Simulation summary

formula, space group, case, method, remark, result, measured
NaGaSSe, -, sheet, DFT-PBE, without LO-TO splitting, top zone-centre optical mode 216 cm⁻¹, -
MgCo6Ge6, P6/mmm, +1% biaxial strain in the (10-10) plane, PBE+rVV10L, -, computed band gap Eg 0.00 eV, -
GeSi2O6, C2, "+2% uniaxial strain along [001], other dimensions held", rigid-ion Morse (force field), -, "E(ε) − E(0) 1.310 meV atom⁻¹; σ (uniaxial, tension positive) 1.485 GPa", -
trigonal Se, P3221, "-2.25% uniaxial strain along [11-20], other dimensions held", r2SCAN+D3(BJ), doubtful, harmonic mean of the directional hole effective masses 0.359 m_0, "unstrained Se (trigonal, P3121): hole mass 1.4 m_e (density-of-states)"
PbO (lead monoxide), -, 2D form, DFT (LDA), -, E_vac − E_VBM 4.96 eV, -
PbBeS₂, "I4/mcm, tetragonal", -, r2SCAN+rVV10, without LO-TO splitting, top zone-centre optical mode 491 cm⁻¹, -
YNbCS, R3m, -, DFT-PBE, -, computed band gap Eg 0.00 eV, -
TaWMo₂S₈, "Pmm2, orthorhombic", +3.6% uniaxial strain along [100], DFT-PBE, -, electronic density of states near the Fermi level (within about 0.4 eV) 0.215 states/eV per atom, -